| Formula | Symmetry | System | Theory | Remark | Highest-frequency Γ mode without LO–TO splitting [1/cm] |
|---|---|---|---|---|---|
| cubic antiperovskite Ca3SnO | - | [111] axis strained uniaxially by -1.5% | CHGNet 0.3.0 (machine-learned potential) | without LO-TO splitting | 165 |
| NiIn2 | P4/mmm | - | PET-OMat-S (machine-learned potential) | without LO-TO splitting | 197 |
| WAs2 | C2/m | +2.4% biaxial strain in the (010) plane, other dimensions held | PBEsol | without LO-TO splitting | 262 |
| LuAl | Pm-3m | [001] axis strained uniaxially by +1.6% | SevenNet-l3i5 (machine-learned potential) | without LO-TO splitting | 240 |